Simulation summary

We ran r²SCAN+rVV10 on initially bare Si0.5Ge0.5(100), with buckled dimers (p(2×2)), after adsorbing 8.2 Br per nm² (A = 1.23 nm² per surface cell) (remark: a rebuilt layer, which a real surface needn't reach; from a provisional projection; one random arrangement of the alloy) and found that its ⟨ICOHP⟩ before modification (intact back bonds to Ge and Si, surface Si receiving 1 added Br) is -5.83 eV and its post-modification mean ICOHP of intact back-bonds to Ge and Si at surface Si sites with 1 added Br is -5.38 eV.

We ran PBE0-D3(BJ) on r²SCAN+rVV10 geometries on the reaction Si-O + HF → Si-F + H-O of one molecule with one Si-O bond in porous organosilicate glass (SiCOH) with two methyl groups to three Si (modelled as Si27C18O45H54) (at one 1.62 Å bond picked for a low transition state, with the attacked Si bonded to 3 O and 1 C, and the leaving O to 2 Si at an angle of 136° to the bond) (remark: the same calculation in r2SCAN+rVV10 missed its lab check on reaction energies; the glass is a bond-switching model) and found that its reaction energy relative to the gas-phase molecule and the pristine glass (negative = exothermic) is -0.15 eV.

When the reaction O-H* + Hf(MeCp)2Me2 → O-Hf(MeCp)2Me* + CH4 (Hf(MeCp)2Me2 = dimethylbis(methylcyclopentadienyl)hafnium) at a full inhibitor layer of bis(dimethylamino)dimethylsilane (bound by SiMe2(NMe2)2 + H* → SiC4H12N* + C2H7N; 2.1 per nm²), less one molecule per cell, on OH-terminated amorphous SiO2 (4.1 OH nm⁻²) (1.45 nm² surface unit cell, gas-phase pressure of 10 Pa) is calculated with transition-state theory on ωB97M-V//r²SCAN+rVV10 (remark: not checked against measurements; one patch of a glass that a learned potential made; the reference layer relaxed to a lower form; the slab has a lower form; with estimated vibrations), the Arrhenius activation energy referenced to the adsorbed state at 250 °C is 0.89 eV, the lg(k/s⁻¹) for the reaction starting from the adsorbed state, 250 °C is 3.3, the log10(k_rev/s⁻¹) at 250 °C is -10.3 and the log10 of the reactive sticking coefficient at 250 °C is -6.1.

When S on O's site in InGaZnO4 (P2/m) (Ga and Zn ordered in rows, charge +3, spin 1/2, on the O site with 3 In and 1 Zn at a mean 2.12 Å, about C1 symmetry, nucleus: In with 6 O at 2.13 to 2.23 Å, 3.42 Å from the atom with the most spin) is calculated with r²SCAN on HSE06 geometries (remark: this charge is never the stable one; the isotropic part lacks core polarization), the isotropic hyperfine coupling constant a_iso for ¹¹⁵In is -58.0 MHz and the axial hyperfine parameter b for indium-115 (with A∥ = a + 2b) is -1.38 MHz.

When a surface Si atom (bonded to Si and 4 Ti, and to Hf of the adsorbate; 0.2 Å above the adsorbate-free surface's top heavy atom) beside intact adsorbed HfCp(NMe2)3 on clean C54 TiSi2(001) surface (adsorbed at a surface density of 0.64 × 10¹⁴ per cm²) is calculated with r²SCAN on r²SCAN+rVV10 geometries (remark: the thin slab distorts; the surface is metastable, as it has a lower form; partly dissociated, with a bond stretched by over 18%), the atoms-in-molecules (AIM) charge on Si in the ground state is -0.73 e and the QTAIM charge of Si in the presence of the core hole, including the hole's charge is -1.15 e.

We ran rev-vdW-DF2//r²SCAN+rVV10 on the reaction O-H* + Ru(EtCp)2 → O-Ru(EtCp)* + EtCpH (first ligand exchange) on hydroxylated m-HfO2(-111) (2.3 terminal OH nm⁻², 2.3 bridging OH nm⁻²) (lateral cell area of 1.31 nm²) (remark: not checked against measurements; the reference surface relaxed to a lower form) and found that its adsorption energy of the reactant before it reacts (negative values mean binding) is -0.85 eV, its E_rxn (separated products vs. separated reactants) is 1.86 eV, its reaction energy from separated reactants to separated products, best site found is 0.77 eV, its energy of the adsorbed products relative to the separated reactants, before desorption is 0.69 eV and its E_des (product) is 1.18 eV.

We ran scalar-relativistic Hartree-Fock on an isolated pair of neutral H and Hf atoms (lowest electronic state found, spin-unrestricted) (remark: unlike r2SCAN's) and found that its number of spin-up minus spin-down electrons with the atoms 0.07 Å apart is 5, its number of spin-up minus spin-down electrons with the atoms 0.25 Å apart is 5, its number of spin-up minus spin-down electrons with the atoms 0.3 Å apart is 5 and its number of spin-up minus spin-down electrons with the atoms 0.35 Å apart is 5.

When the MoCl + Br⁻ channel of DEA to gaseous MoClBr is calculated with ωB97M-V//ωB97X-D3(BJ) (remark: not checked against measurements), the thermochemical threshold at 0 K is 0.03 eV.

When the reaction N-H* + Zr(NMe2)4 → N-Zr(NMe2)3* + HNMe2 (Zr(NMe2)4 = tetrakis(dimethylamido)zirconium) on amorphous Si3N4 surface with 4.3 NH2 nm⁻² and 4.3 NH nm⁻² (1.16 nm² surface unit cell, gas-phase pressure of 10 Pa) is calculated with transition-state theory on HSE06-D3(BJ)//r²SCAN+rVV10 (remark: r2SCAN+rVV10 missed its lab check on sticking probabilities; crowded by its periodic images; includes a surface proton's move; its edge-sharing tetrahedra may be unusually reactive; one patch of a glass that a learned potential made; the slab has a lower form), the log10 of the net turnover frequency in s⁻¹ at 150 °C, neglecting competing reactions is 4.0, the log10 of the net turnover frequency in s⁻¹ at 250 °C, neglecting competing reactions is 2.4, the log10 of the net turnover frequency in s⁻¹ at 350 °C, neglecting competing reactions is 1.0 and the log10 of the net turnover frequency in s⁻¹ at 450 °C, neglecting competing reactions is 0.0.

When gaseous As(OMe)3 (name: trimethoxyarsine) is calculated with ωB97M-V//ωB97X-D3(BJ) (remark: not checked against measurements), the IE_v is 9.63 eV and the adiabatic ionisation energy is 9.02 eV.

We ran PBEsol on r²SCAN geometries on an added In atom in a-SiOCN (11% H) (net charge 0, mean of per-cell minimum-energy sites) (remark: not checked against measurements; the glass is a bond-switching model) and found that its dissolution energy relative to bulk In is 1.81 eV and its solution energy relative to a free In atom is -0.92 eV.

We ran PBE0-D3(BJ)//ωB97X-D3(BJ) on gaseous Mo(CO)2(PH3)⁺ (doublet, cation of: dicarbonyl(phosphine)molybdenum) (remark: a ground state's spin is unsure) and found that its electronic spin-state splitting E_quartet − E_doublet is 0.22 eV.